Computed values

Compound; Symmetry; System; Method; Remark; Result
clean Ag(111); -; ordered monolayer of the phosphonic acid C12H24F3O3P (R-PO(OH)2 → RPO3H* + ½ H2, R = 12,12,12-trifluorododecyl), 3.47 molecules per nm², 1 per cell; BEEF-vdW on rev-vdW-DF2 geometries; not checked against measurements; "reaction energy per molecule (from the uncoated surface and the gas, negative if favourable) -1.63 eV; work function of the uncoated surface 4.68 eV"
amorphous Ga-Zn-O with Ga:Zn = 1:2; -; "Ga atom (neighbours O at 1.83, 1.84, 1.89 and 1.91 Å; nearest metal Zn at 3.09 Å; 4.34 Å from the defect) at an O vacancy with one H 2.1 Å away (charge 0; as H on metal; the missing O was bonded to 1 Ga and 3 Zn; the metals nearest to the vacant site are Ga at 1.7 Å, Zn at 2.1 Å, Zn at 2.4 Å, Zn at 2.4 Å and Zn at 3.3 Å)"; LAK on r²SCAN geometries; "not checked against measurements; a learned potential made the glass; it may ionize in a larger cell; the isotropic part lacks core polarization; this form is never the stable one in HSE06"; "isotropic ⁶⁹Ga hyperfine coupling 119 MHz; principal ⁶⁹Ga hyperfine value (smallest in size) 116 MHz; principal ⁶⁹Ga hyperfine value (middle in size) 116 MHz; principal ⁶⁹Ga hyperfine value (largest in size) 126 MHz"
Si; -; arsenic–zinc complex (As_Si–Zn_Si), net spin 1 μB at charge 0 and 0 μB at charge -1; DD-r²SCAN; such values missed their lab check; "vertical emission energy if radiative (electron capture at charge 0) 0.71 eV; vertical photoionization energy (electron release from charge -1) 0.92 eV; vertical emission energy if radiative (hole capture at charge -1) 0.23 eV; vertical photoionization energy (hole release from charge 0) 0.44 eV"
Sc-doped polar orthorhombic Hf0.75Zr0.25O2 (Pca2₁) with Sc on 12.5% of cation sites and charge-compensating vacancies on 3.12% of O sites; -; stress-free, one quasi-random Hf21Zr7Sc4O62 cell; r2SCAN meta-GGA; not checked against measurements; "lattice constant a 5.226 Å; lattice constant b 5.045 Å; lattice constant c 5.088 Å"
OH-terminated α-cristobalite SiO2(101) with 4.9 single Si-OH groups per nm²; -; band of the O-H stretch of OH bonded to Si (one mode per cell) at the reacting site after the step O-HfI3* + H2S → O-HfI2(SH)* + HI (earlier: HfI4 binds at O-H and loses I as HI), 1.6 nm² cell; GGA-PBEsol; the product may have lower forms; mean length of the stretching bonds 0.977 Å
Mo3Al; Pm-3n; randomly placed interstitial O atoms, 3.1 per 100 lattice sites, atoms at rest, averaged over directions; r²SCAN + Kubo-Greenwood on PBEsol geometries; not checked against measurements; "residual resistivity 66.9 μΩ cm; residual resistivity per defect concentration 21 μΩ cm per % of sites"
monoanion [Sn(C3H2O4)(OH)]⁻ in water solution; -; "distorted trigonal pyramidal, singlet, ligand bound by 2 carboxyl O; ligand, in any protonation state: malonate"; B3LYP-D4/C-PCM with no outer waters; -; "O-H bond length of the most positive H 0.970 Å; zero-point energy 173.0 kJ/mol; coordination number of Sn 3"
W on Ga's site near the interface of amorphous Al2O3 on amorphous InGaZnO4; -; 0.6 Å into the amorphous InGaZnO4 from interface 2, at a site bonded to 5 O; HSE06 hybrid DFT; one site in one model; "net spin moment (charge state 0) 1 μB; length of the W atom's shortest bond, to O (charge state 0) 1.778 Å; intrinsic atomic orbital (IAO) charge of the W atom (charge state 0) 1.50 e; largest Hirshfeld spin of one atom, on W (charge state 0) 0.78 μB"
bixbyite In2O3; Ia-3; Ga on In's site next to N on O's site, charge +2, spin 1/2, on the In site with 6 O at a mean 2.19 Å, about C1 symmetry, nucleus: O with 1 N at 1.36 Å and 2 In at 2.26 to 2.34 Å, 1.36 Å from the atom with the most spin; r²SCAN on HSE06 geometries; -; "quadrupole coupling eQVzz/h of ¹⁷O -11.3 MHz; net spin on the atom (in its Voronoi cell) 0.212 electrons"
α-SnO; P4/nmm; yttrium–vacancy complex (Y_Sn–V_Sn), charge -1, atom: Y with 5 O at 2.18 to 2.28 Å, part of the defect; r2SCAN meta-GGA; -; Bader charge of Y (ground state) 2.17 e
AlN; -; lithium–vacancy complex (Li_Al–V_N), charge +2, spin 1/2, about Cs symmetry; DD-PBE0 on HSE06 geometries; -; "net spin on all the Al atoms 0.00 electrons; net spin on all the Li atoms 0.03 electrons; net spin on all the N atoms 0.97 electrons"
aqueous Si-Ge scission with HF as the etching species (Si(GeH3)(OH)2-GeH3 cluster for SiGe); -; 1 further explicit water, etchant at 1 mol/L, associative path; r²SCAN-D4/SMD//B3LYP-D4; "this method missed its lab check; ωB97M-V's barriers for Ge and SiGe are far above those from measured etch rates"; "Gibbs energy barrier at 25 °C (largest rise from the reactants or any minimum reached first) 72.4 kJ/mol; log10 of the Eyring rate per bond in s⁻¹ (25 °C, 1 mol/L of etchant) 0.1"
amorphous In-Ga-Zn oxide (In:Ga:Zn = 3:2:1); -; O atom (bonded to 1 In and 2 Ga at 1.81 to 2.08 Å), defect-free, quenched sample 5; r²SCAN with semicore states; "such values missed their lab check; a learned potential made the glass"; quadrupole coupling C_Q of ¹⁷O 5.52 MHz
amorphous Ga-Zn-O with Ga:Zn = 1:1; -; "O atom (neighbours Ga at 1.83 Å (which has 4 O), Ga at 1.85 Å (3 O), Zn at 1.99 Å (4 O); 3.44 Å from the defect) at an O vacancy holding one H (charge -1; as H on metal; the missing O was bonded to 2 Ga and 1 Zn; nearest metals Ga at 1.4 Å, Ga at 2.0 Å, Zn at 2.0 Å, Ga at 3.3 Å and Ga at 3.5 Å)"; r2SCAN meta-GGA; "not checked against measurements; a learned potential made the glass; metals trap two of the electrons; includes a lasting rearrangement of the glass; without the cell's charged background, about 0.2 eV higher per unit of positive charge; with the core hole its sign may differ"; "initial-state O 1s binding-energy shift (relative to its element's mean in the defect-free film) -0.18 eV; initial-state O 1s binding-energy shift (relative to the same atom without the defect) -0.31 eV"
monoclinic HfO2; P21/c; N on O's site next to Ta on Hf's site, on the O site with 4 Hf neighbours at a mean 2.20 Å, net spin 1 μB at charge +1 and 0 μB at charge 0, in a metastable form at charge +1; DD-r²SCAN + one-dimensional multiphonon theory with HSE06 coupling; "one charge is never the lowest (negative U); the host also self-traps holes; other routes probably dominate; such values missed their lab check badly, and real capture can be far faster"; direct multiphonon capture cross-section at 300 K (hole capture at charge 0) 1.2e-18 cm²
reaction SiH3CH3* → CH3* + SiH3* on Si-terminated CoSi2(111) precovered with 0.7 iPr-dad per nm²; -; 1.49 nm² cell, iPr-dad: 1,4-diisopropyl-1,4-diazabutadiene; optB88-vdW//rev-vdW-DF2; not checked against measurements; reaction energy (each species adsorbed separately) -0.62 eV
SiO2/Si0.5Ge0.5(001) stack with the Si0.5Ge0.5 coherently strained to silicon; -; "O vacancy (charge 0; 2.2 Å into the amorphous SiO2 from the interface; nearest its centre are Si at 1.3 Å, Si at 1.4 Å and O at 2.3 Å) in a stack"; PBEsol on HSE06 geometries; "atoms' shifts narrowly missed their lab check; one small model of the interface; the alloy is an ordered stand-in"; "initial-state Si 2p binding-energy shift caused by the defect (one atom 1.3 Å from the defect's centre) -0.03 eV; initial-state Si 2p binding-energy shift caused by the defect (one atom 1.4 Å from the defect's centre) -0.04 eV; initial-state O 1s binding-energy shift caused by the defect (one atom 2.3 Å from the defect's centre) 0.04 eV; initial-state O 1s binding-energy shift caused by the defect (mean over 2 atoms 2.4 Å from the defect's centre) 0.10 eV; initial-state O 1s binding-energy shift caused by the defect (one atom 2.5 Å from the defect's centre) 0.03 eV; initial-state O 1s binding-energy shift caused by the defect (mean over 2 atoms 2.6 Å from the defect's centre) -0.01 eV"
Mg_i in amorphous Ir45Ta55; -; relaxed from the largest voids, mean over sites; RPBE on r²SCAN geometries; "not checked against measurements; a learned potential made the glass"; "solution energy (against bulk Mg) 0.91 eV; solution energy at the easiest hop's saddle (against bulk Mg) 2.42 eV"
freestanding (100) film of cubic-phase CeO2 (fluorite, space group Fm-3m) with a thickness of 4 cation layers; -; bare; one-shot HSE06 on r²SCAN+rVV10 orbitals and geometries; "not checked against measurements; one-shot gaps come out too wide in this compound; the k-mesh can miss a band edge"; "electron affinity (mean of both faces) 3.50 eV; calculated band gap (counting any surface states) 4.2 eV"
the gas-phase dissociative ionization e⁻ + Pt(CO)3(CNMe) → Pt(CO)2(CNMe)⁺ + CO + 2 e⁻; -; CNMe: methyl isocyanide; r²SCAN-D4//ωB97X-D3(BJ); not checked against measurements; thermochemical threshold energy at 0 K 8.42 eV
the aqueous oxidation of the Si-Si bond of Si(SiH3)F2-SiH3 (a cluster model of silicon) by HO2⁻; -; 4 further explicit waters, etchant at 1 mol/L, multistep oxidation; ωB97M-V/SMD//B3LYP-D4; "this method missed its lab check; a deeper minimum may come first, from which it would be higher"; "Gibbs energy barrier at 25 °C (largest rise from the reactants or any minimum reached first) 35.0 kJ/mol; log10 of the Eyring rate per bond in s⁻¹ (25 °C, 1 mol/L of etchant) 6.7"
gas-phase protolysis TaH2(NH2)Cp2 + NH3 → TaH(NH2)2Cp2 + H2; -; -; PW6B95-D3(BJ)//ωB97X-D3(BJ); the same calculation in ωB97M-V missed its lab check on activation energies; activation enthalpy at 298 K (from separated reactants, singlet path) 128.7 kJ/mol
GaAs; -; iridium interstitial (Ir_i), in its lowest form at each charge; HSE06 hybrid DFT; -; "change in formation energy at a hydrostatic volume change of -1.5% (charge 0) 124 meV; change in formation energy at a hydrostatic volume change of +1.5% (charge 0) -120 meV; change in formation energy at -2% biaxial strain in the (001) plane in the most favourable orientation (charge 0) 97 meV; change in formation energy at +2% biaxial strain in the (001) plane in the most favourable orientation (charge 0) -250 meV; change in formation energy at -1% strain under uniaxial stress along [110] in the most favourable orientation (charge 0) 16 meV; change in formation energy at +1% strain under uniaxial stress along [110] in the most favourable orientation (charge 0) -74 meV"
shorted MIM capacitor with a wurtzite Al0.67Sc0.33N(0001) dielectric and Mo(110) electrodes; -; 8 cation planes thick, ordered alloy with zigzag chains of the rarer cation, bcc Mo strained to fit the film, single domain, with Ti in place of the metal of the electrode's first plane at its top interface, polarized toward the top interface; r²SCAN+rVV10; "not checked against measurements; an interface reacted"; "out-of-plane zero-field polarization of the structure in the film's middle (counted from the layered hexagonal structure) 106.2 μC/cm²; electric displacement field in the film's middle 105.6 μC/cm²; out-of-plane strain in the film's middle (relative to the bulk at the same in-plane lattice) 0.0 %"